Calculations on the (001) facet of NiBi$_{2}$ [C2/m] (10.9 Å thick film) with PBEsol (remark: doubtful: it includes the strain energy of another functional's geometry) yield a surface energy of 0.36 J/m².